When an O vacancy near the interface of orthorhombic Hf0.5Zr0.5O2(100) on amorphous SiO2 (2.1 Å into the amorphous SiO2 from interface 2, at a site bonded to 2 Si) is calculated with HISS (remark: one site in one model; not converged with the cell's size; the same calculation in HSE06 missed its lab check), the transition level above valence band of orthorhombic Hf0.5Zr0.5O2 (+2/0) is 2.04 eV.